HSE06+D3(BJ) run on C6FI2N3O6 [C2] finished: calculated band gap = 2.8 eV
RS-DDH run on Mg₄KPAs₂ [P4/mmm, #123], pressure: 4 GPa finished: calculated band gap = 1.6 eV
HSE06 run on Mo₂Y₂O₇ [Fd-3m, #227], +1.6% strain applied along the [001] axis finished: calculated band gap = 0.0 eV
r²SCAN+rVV10 run on AgC₂N₃ [Pnma, #62], (100) in-plane biaxial strain of +1.2% finished: calculated band gap = 3.9 eV
HSE06+D3 run on C₅FeO₅ [C2/c, #15], (100) in-plane biaxial strain of -2.4% finished: calculated band gap = 4.9 eV
HSE06 run on ZrCa₅BaO₈ [Immm, #71], fixed BaSr₅ZrO₈ cell finished: calculated band gap = 4.7 eV
evGW@r²SCAN run on Sn₄HfS₄Se₆ [P3m1, #156], (0001) in-plane biaxial strain of +2% finished: calculated band gap = 1.6 eV
HISS run on thiourea (CH₄N₂S) phase VI finished: calculated band gap = 5.0 eV